Calculated properties

harmonic transition-state theory on optB88-vdW//rev-vdW-DF2 gives the reaction AlH(CH3)2* → Al(CH3)2* + H* on Al-terminated γ-TiAl(110) precovered with 7.3 Br per nm² (simulation cell of 1.37 nm² in the surface plane) (remark: the same calculation in rev-vdW-DF2 missed its lab check on clean surfaces' barriers; the layer has a lower arrangement that the search missed; the barrier may be too high, as the path starts above the reactants' lowest state; the saddle has no imaginary mode on a rigid slab; the surface itself rearranges; may include a further rebuilding of the surface; any barrier to entering the layer is left out) a log10 of the unblocked reaction probability per gas-surface encounter at 300 °C (no blocking by the layer) of -1.4. harmonic transition-state theory on RPBE//rev-vdW-DF2 predicts that N2H4(ads) → 2 NH2(ads) on Ru(0001) with 5.9 preadsorbed Cl atoms per nm² (simulation cell of 1.02 nm² in the surface plane) (remark: any barrier to entering the layer is left out) has a log10 of the unblocked reaction probability per gas-surface encounter at 300 °C (no blocking by the layer) of -1.3. harmonic transition-state theory on optB88-vdW//rev-vdW-DF2 gives the reaction SiH3Cl* → SiH3* + Cl* on Ni/Si-terminated NiSi(111) precovered with 8.6 CO per nm² (1.16 nm² cell) (remark: the same calculation in rev-vdW-DF2 missed its lab check on clean surfaces' barriers; the barrier may be too high, as the path starts above the reactants' lowest state; the surface itself rearranges; the layer rearranges into a higher form than its reference, and a lower one may exist) a log10 of the unblocked reaction probability per gas-surface encounter at 300 °C (no blocking by the layer) of -17.6. harmonic transition-state theory on optB88-vdW//rev-vdW-DF2 predicts that the reaction HCl* → Cl* + H* on Ni-terminated δ-Ni2Si(100) (axes b < a < c) precovered with 2.9 PF3 per nm² (simulation cell of 1.05 nm² in the surface plane) (remark: the same calculation in rev-vdW-DF2 missed its lab check on clean surfaces' barriers; any barrier to entering the layer is left out) has a log10 of the unblocked reaction probability per gas-surface encounter at 300 °C (no blocking by the layer) of 0.0. harmonic transition-state theory on r2SCAN+rVV10//rev-vdW-DF2 gives (CH3)2NNH2* → N(CH3)2* + NH2* on Rh(111) precovered with 6.0 Cl atoms/nm² (simulation cell of 1.01 nm² in the surface plane) (remark: the same calculation in rev-vdW-DF2 missed its lab check on clean surfaces' barriers; the layer rearranges into a higher form than its reference, and a lower one may exist; any barrier to entering the layer is left out; the slab's lower magnetic state isn't used; may be too fast, as any rise to the separated fragments isn't counted) a log10 of the unblocked reaction probability per gas-surface encounter at 300 °C (no blocking by the layer) of 0.0. harmonic transition-state theory on RPBE//rev-vdW-DF2 gives (CH3)2NNH2* → CH3N(CH2)NH2* + H* on Ir(111) precovered with 7.8 CO/nm² (simulation cell of 1.03 nm² in the surface plane) (remark: the layer rearranges into a higher form than its reference, and a lower one may exist; any barrier to entering the layer is left out; may be too fast, as any rise to the separated fragments isn't counted) a log10 of the unblocked reaction probability per gas-surface encounter at 300 °C (no blocking by the layer) of -26.6. harmonic transition-state theory on optB88-vdW//rev-vdW-DF2 gives the reaction Mo(CH2CHCH2)Cp(CO)2* → Mo(cyclo[CCHCHCHCH])(CH2CHCH2)(CO)2* + H* on Mo(321) precovered with 1.8 (Cp) per nm² (simulation cell of 1.67 nm² in the surface plane) (remark: the same calculation in rev-vdW-DF2 missed its lab check on clean surfaces' barriers; may be too fast, as any rise to the separated fragments isn't counted) a log10 of the unblocked reaction probability per gas-surface encounter at 300 °C (no blocking by the layer) of 0.0. harmonic transition-state theory on r2SCAN+rVV10//rev-vdW-DF2 predicts that the surface reaction SiH2I2(ads) → SiHI2(ads) + H(ads) on CoSi(100) (Co/Si termination, Co precoverage 20.5 nm⁻²) (simulation cell of 1.17 nm² in the surface plane) (remark: the same calculation in rev-vdW-DF2 missed its lab check on clean surfaces' barriers; the energy of spin polarization is rev-vdW-DF2's; the saddle is mainly another motion than the bond's breaking; the slab's lower magnetic state isn't used; further bonds break past the saddle) has a log₁₀ of the surface reaction probability per collision from the gas phase at 300 °C of 0.0. harmonic transition-state theory on r2SCAN+rVV10//rev-vdW-DF2 predicts that the reaction Si2Cl6* → 2 SiCl3* on Si-terminated C54-TiSi2(111) precovered with 3.7 CH3CH(CH3)O per nm² (1.36 nm² cell) (remark: the same calculation in rev-vdW-DF2 missed its lab check on clean surfaces' barriers; the barrier may be too high, as the path starts above the reactants' lowest state; the surface itself rearranges; the layer rearranges into a higher form than its reference, and a lower one may exist; only an estimate, as no saddle converged; may be too fast, as any rise to the separated fragments isn't counted) has a log10 of the unblocked reaction probability per gas-surface encounter at 300 °C (no blocking by the layer) of -17.4. harmonic transition-state theory on RPBE//rev-vdW-DF2 predicts that RhCl(CO)2* → Rh(CO)2* + Cl* on the Si-terminated MnP-type RhSi(011) surface (b < a < c setting) with 12.6 Si nm⁻² preadsorbed (simulation cell of 1.58 nm² in the surface plane) (remark: the saddle has no imaginary mode on a rigid slab; the search may have missed a lower arrangement of the layer; the saddle is mainly another motion than the bond's breaking; may be too fast, as any rise to the separated fragments isn't counted) has a log₁₀ of the surface reaction probability per collision from the gas phase at 300 °C of 0.0. harmonic transition-state theory on r2SCAN+rVV10//rev-vdW-DF2 gives the elementary step Co(CO)3(NO)* → Co(CO)2(NO)* + CO* on the Al/Co termination of CoAl(110) in the presence of 17.6 preadsorbed Co atoms/nm² (simulation cell of 0.91 nm² in the surface plane) (remark: the same calculation in rev-vdW-DF2 missed its lab check on clean surfaces' barriers; the energy of spin polarization is rev-vdW-DF2's; only an estimate, as no saddle converged; the slab's lower magnetic state isn't used; may be too fast, as any rise to the separated fragments isn't counted; further bonds break past the saddle) a log₁₀ of the surface reaction probability per collision from the gas phase at 300 °C of 0.0. harmonic transition-state theory on RPBE//rev-vdW-DF2 predicts that the reaction AlH3(N(CH3)3)* → AlH3* + N(CH3)3* on Al/Ir-terminated IrAl(110) precovered with 9.8 F per nm² (simulation cell of 1.02 nm² in the surface plane) (remark: the layer has a lower arrangement that the search missed; the surface itself rearranges; counts from the reactant's rearranged layer; the search may have missed a lower arrangement of the layer; may include a further rebuilding of the surface; no saddle was found on the path; may be too fast, as any rise to the separated fragments isn't counted) has a log10 of the unblocked reaction probability per gas-surface encounter at 300 °C (no blocking by the layer) of 0.0. harmonic transition-state theory on rev-vdW-DF2 gives Cl elimination from adsorbed SiH2Cl2 to adsorbed SiH2Cl on Si-terminated NbSi2(10-12) already carrying 9.1 Cl/nm² (simulation cell of 1.53 nm² in the surface plane) (remark: this method missed its lab check on clean surfaces' barriers; the layer has a lower arrangement that the search missed; the surface itself rearranges; counts from the reactant's rearranged layer; the top may be too high, as its layer is in a higher form than the reactant's; the search may have missed a lower arrangement of the layer; may include a further rebuilding of the surface; any barrier to entering the layer is left out; only an estimate, as no saddle converged) a log10 of the unblocked reaction probability per gas-surface encounter at 300 °C (no blocking by the layer) of -17.6. harmonic transition-state theory on rev-vdW-DF2 predicts that the reaction Mo(CO)6* → Mo(CO)5* + CO* on Si-terminated tetragonal MoSi2(112) precovered with 19.4 Mo per nm² (1.65 nm² cell) (remark: this method missed its lab check on clean surfaces' barriers; only an estimate, as no saddle converged; may be too fast, as any rise to the separated fragments isn't counted) has a log₁₀ of the surface reaction probability per collision from the gas phase at 300 °C of 0.0. harmonic transition-state theory on r2SCAN+rVV10//rev-vdW-DF2 gives the TaI4–I bond-breaking step TaI5* → TaI4* + I* on Al-terminated Al3Ta(110) with 3.6 CH3CH(CH2)CH3 nm⁻² preadsorbed (simulation cell of 1.4 nm² in the surface plane) (remark: the same calculation in rev-vdW-DF2 missed its lab check on clean surfaces' barriers; the layer rearranges into a higher form than its reference, and a lower one may exist; any barrier to entering the layer is left out; may be too fast, as any rise to the separated fragments isn't counted) a log10 of the unblocked reaction probability per gas-surface encounter at 300 °C (no blocking by the layer) of -0.2. harmonic transition-state theory on optB88-vdW//rev-vdW-DF2 gives the reaction CoCp(CO)2* → Co(CO)2* + (Cp)* on Si-terminated CoSi2(111) precovered with 2.0 (Cp) per nm² (simulation cell of 1.49 nm² in the surface plane) (remark: the same calculation in rev-vdW-DF2 missed its lab check on clean surfaces' barriers; the layer rearranges into a higher form than its reference, and a lower one may exist; the search may have missed a lower arrangement of the layer; any barrier to entering the layer is left out; DFT didn't follow the whole path; may be too fast, as any rise to the separated fragments isn't counted) a log10 of the unblocked reaction probability per gas-surface encounter at 300 °C (no blocking by the layer) of -2.2.